MgCu2Sn (space group P63/mmc) by PBE -> energy of formation -0.08 eV/atom
SnGe₃Se₄ (space group Pm, monoclinic) by LDA (remark: doubtful: it includes the strain energy of another functional's geometry) -> energy of formation -0.28 eV/atom